Calculated properties

Formula	Symmetry	Method	Result	experiment
HgNiS₂	C2/m	DD-r²SCANH with spin-orbit coupling	difference between the lowest direct and fundamental band gaps (E_dir − E_g) in DD-r2SCANH 0.11 eV	-
Lu₂Co₂AlSi₃	Cm	DFT (LDA)	density 8.28 g/cm3; DOS at E_F 0.24 per eV per atom	-
rock-salt cerium(III) nitride	-	DFT (LDA)	density 8.39 g/cm3; DOS at E_F 1.27 per eV per atom	density = 7.89 g/cm³
MnRhCuSb	F-43m	DFT-r2SCAN	largest site-resolved magnetic moment 3.97 μB; magnetization 0.80 T; unsigned degree of spin polarisation at E_F 32 %; min(E_non-FM) − E_FM 14 meV per magnetic atom	-